Computed values

Compound  Symmetry  Case  Method  Emission width at 300 K (electron capture at charge -1) [eV]
ZnTi(BO₃)₂  P2₁/c, monoclinic  vacancy on the zinc sublattice (V_{Zn})  r2SCAN with HSE06 band edges  0.80